clean (110) surface of tungsten, reaction [CH3O3S]* + Mo(CO)6 → [CH3O3S]Mo(CO)5* + CO at a full inhibitor layer of methanesulfonic acid (bound by MeSO3H → CH3SO3* + ½ H2; 6.1 per nm²), A = 1.48 nm², P = 10 Pa; transition-state theory on optB88-vdW//r2SCAN+rVV10 (remark: not checked against measurements; with estimated vibrations); log₁₀ of the net reaction rate per surface site (s⁻¹) at 150 °C, side reactions ignored -11.1; log₁₀ of the net reaction rate per surface site (s⁻¹) at 250 °C, side reactions ignored -9.5; log₁₀ of the net reaction rate per surface site (s⁻¹) at 350 °C, side reactions ignored -8.4
amorphous WO3 with 4.1 OH per nm² (a model of tungsten's native oxide), reaction Hf(OiPr)4 → Hf(OiPr)3* + OiPr* (Hf(OiPr)4 = tetraisopropoxohafnium), 1.46 nm² cell, gas at 10 Pa; transition-state theory on rev-vdW-DF2//r2SCAN+rVV10 (remark: this method missed its lab check on sticking probabilities; one patch of a glass that a learned potential made; the product can fall back, so it assumes a further step that takes 1 s; with estimated vibrations); log₁₀ of the net reaction rate per surface site (s⁻¹) at 150 °C, side reactions ignored -6.4; log₁₀ of the net reaction rate per surface site (s⁻¹) at 250 °C, side reactions ignored -6.5; log₁₀ of the net reaction rate per surface site (s⁻¹) at 350 °C, side reactions ignored -8.5; log₁₀ of the net reaction rate per surface site (s⁻¹) at 450 °C, side reactions ignored -10.0
amorphous SiO₂ surface with an OH density of 4.1 nm⁻², reaction [C4H11O2Si]* + Ru(tmm)(CO)3 → [C4H11O2Si]Ru(tmm)(CO)2* + CO (Ru(tmm)(CO)3 = tricarbonyl(trimethylenemethane)ruthenium) at a full inhibitor layer of butyltrihydroxysilane (bound by Si(nBu)(OH)3 + H* → SiC4H11O2* + H2O; 2.8 per nm²), A = 1.45 nm², P = 10 Pa; transition-state theory on ωB97M-V//r2SCAN+rVV10 (remark: not checked against measurements; an unconfirmed saddle; one patch of a glass that a learned potential made; the separated products may be too high; the slab has a lower form; with estimated vibrations); log₁₀ of the net reaction rate per surface site (s⁻¹) at 150 °C, side reactions ignored -12.0; log₁₀ of the net reaction rate per surface site (s⁻¹) at 250 °C, side reactions ignored -10.1; log₁₀ of the net reaction rate per surface site (s⁻¹) at 350 °C, side reactions ignored -8.7
a-Si₃N₄ surface bearing 4.3 NH₂ groups and 4.3 NH groups per nm², reaction RuCpEt(CO)2 → RuC9H10O2* (in which the surface's Si-N bond parts; RuCpEt(CO)2 = dicarbonyl(cyclopentadienyl)(ethyl)ruthenium) at a full inhibitor layer of acetylacetone (enol) (bound by Hacac + NH2* → C5H7O2* + NH3; 3.4 per nm²), less one molecule per cell,, A = 1.16 nm², P = 10 Pa; transition-state theory on r2SCAN+rVV10 (remark: not checked against measurements; its edge-sharing tetrahedra may be unusually reactive; one patch of a glass that a learned potential made; the product can fall back, so it assumes a further step that takes 1 s; the slab has a lower form; with estimated vibrations); log₁₀ of the net reaction rate per surface site (s⁻¹) at 150 °C, side reactions ignored -25.0; log₁₀ of the net reaction rate per surface site (s⁻¹) at 250 °C, side reactions ignored -23.2; log₁₀ of the net reaction rate per surface site (s⁻¹) at 350 °C, side reactions ignored -22.0
TiN (100), bare, reaction Mo(NMe2)4 → C8H23MoN4* + H* (by C-H scission, on the surface's metal atoms; Mo(NMe2)4 = tetrakis(dimethylamido)molybdenum) at a full inhibitor layer of acetylacetone (enol) (bound by Hacac → C5H7O2* + ½ H2; 3.4 per nm²), A = 1.78 nm², P = 10 Pa; transition-state theory on r2SCAN+rVV10 (remark: not checked against measurements; from a constrained structure, not a true saddle; its electronic state is in doubt; the final products' energy is unknown; with estimated vibrations); log₁₀ of the net reaction rate per surface site (s⁻¹) at 150 °C, side reactions ignored -42.7; log₁₀ of the net reaction rate per surface site (s⁻¹) at 250 °C, side reactions ignored -35.9; log₁₀ of the net reaction rate per surface site (s⁻¹) at 350 °C, side reactions ignored -31.2
hydroxylated m-ZrO₂(1̄11), bridging OH coverage 4.5 nm⁻², reaction [C6H6N]* + MoCl5 → Cl* + [C6H6N]MoCl4* at a full inhibitor layer of aniline (bound by aniline + OH* → C6H6N* + H2O; 2.3 per nm²), A = 1.33 nm², P = 10 Pa; transition-state theory on optB88-vdW//r2SCAN+rVV10 (remark: not checked against measurements; from a constrained structure, not a true saddle; in the adsorbed product the ligand only bridges to the surface; the product can fall back, so it assumes a further step that takes 1 s; with estimated vibrations); log₁₀ of the net reaction rate per surface site (s⁻¹) at 250 °C, side reactions ignored -0.4; log₁₀ of the net reaction rate per surface site (s⁻¹) at 400 °C, side reactions ignored -0.7; log₁₀ of the net reaction rate per surface site (s⁻¹) at 550 °C, side reactions ignored -2.8
amorphous Al₂O₃ surface with an OH density of 7.2 nm⁻², reaction InMe3 → InMe2* + Me* (InMe3 = trimethylindium), A = 1.11 nm², P = 10 Pa; transition-state theory on rev-vdW-DF2//r2SCAN+rVV10 (remark: this method missed its lab check on sticking probabilities; includes a surface proton's move; one patch of a glass that a learned potential made; the product can fall back, so it assumes a further step that takes 1 s; the slab has a lower form; with estimated vibrations); log₁₀ of the net reaction rate per surface site (s⁻¹) at 150 °C, side reactions ignored -2.4; log₁₀ of the net reaction rate per surface site (s⁻¹) at 250 °C, side reactions ignored -4.9; log₁₀ of the net reaction rate per surface site (s⁻¹) at 350 °C, side reactions ignored -6.6; log₁₀ of the net reaction rate per surface site (s⁻¹) at 450 °C, side reactions ignored -7.8
clean (0001) surface of ruthenium, reaction Ru(chd)(CO)3 → Ru(chd)(CO)2* + CO* (Ru(chd)(CO)3 = tricarbonyl(1,3-cyclohexadiene)ruthenium) at a full inhibitor layer of aniline (bound by aniline → C6H6N* + ½ H2; 1.9 per nm²), A = 1.57 nm², P = 10 Pa; transition-state theory on optB88-vdW//r2SCAN+rVV10 (remark: not checked against measurements; from a constrained structure, not a true saddle; with estimated vibrations); log₁₀ of the net reaction rate per surface site (s⁻¹) at 150 °C, side reactions ignored 4.2; log₁₀ of the net reaction rate per surface site (s⁻¹) at 250 °C, side reactions ignored 4.2; log₁₀ of the net reaction rate per surface site (s⁻¹) at 350 °C, side reactions ignored 4.1